First-principles data

LaPd9Au3 (C2/m) by r2SCAN -> ħω_p (intraband, unscreened) 3.23 eV, smallest principal value of unscreened ħω_p 2.94 eV, lowest bulk plasmon energy 7.72 eV, −ε1/ε2 at 633 nm 0.12, opaque-surface solar absorptance α_sol 39 %, VLT (10 nm film) 23 %
CaCu2Al5 (Immm) by r2SCAN -> ħω_p (intraband, unscreened) 5.29 eV, smallest principal value of unscreened ħω_p 4.66 eV, lowest bulk plasmon energy 14.49 eV, opaque-surface solar absorptance α_sol 38 %, VLT (10 nm film) 10 %, width of the hyperbolic region 0.00 eV
Zr2CuIn (P4/mmm) by r2SCAN -> ħω_p (intraband, unscreened) 3.67 eV, smallest principal value of unscreened ħω_p 3.36 eV, lowest bulk plasmon energy 14.26 eV, −ε1/ε2 at 633 nm 0.12, opaque-surface solar absorptance α_sol 42 %, VLT (10 nm film) 31 %
LaRhAuSi2 (I-4m2) by r2SCAN -> ħω_p (intraband, unscreened) 4.60 eV, smallest principal value of unscreened ħω_p 4.04 eV, lowest bulk plasmon energy 14.82 eV, opaque-surface solar absorptance α_sol 44 %, VLT (10 nm film) 34 %, width of the hyperbolic region 0.00 eV
YZrGa4 (I-4m2) by r2SCAN -> ħω_p (intraband, unscreened) 3.64 eV, smallest principal value of unscreened ħω_p 2.84 eV, lowest bulk plasmon energy 14.77 eV, opaque-surface solar absorptance α_sol 49 %, VLT (10 nm film) 24 %, width of the hyperbolic region 0.00 eV
Ca3AgAu2 (P4/mmm) by r2SCAN -> ħω_p (intraband, unscreened) 6.22 eV, smallest principal value of unscreened ħω_p 6.14 eV, lowest bulk plasmon energy 10.62 eV, −ε1/ε2 at 633 nm 0.61, opaque-surface solar absorptance α_sol 30 %, VLT (10 nm film) 48 %
Ag3Ga4 (C2/m) by r2SCAN -> ħω_p (intraband, unscreened) 6.11 eV, smallest principal value of unscreened ħω_p 5.78 eV, lowest bulk plasmon energy 11.95 eV, −ε1/ε2 at 633 nm 0.70, opaque-surface solar absorptance α_sol 23 %, VLT (10 nm film) 13 %
Ba2Pd2Zn3 (C2/m) by r2SCAN -> ħω_p (intraband, unscreened) 3.63 eV, smallest principal value of unscreened ħω_p 3.07 eV, lowest bulk plasmon energy 8.27 eV, −ε1/ε2 at 633 nm 0.57, opaque-surface solar absorptance α_sol 41 %, VLT (10 nm film) 39 %